DFT results

Compound	Symmetry	Functional	Electronic permittivity behind the polarons
orthorhombic Be6BPO4N4	Pmn21, No. 31	perturbation theory for the dielectric response (r2SCAN)	3.63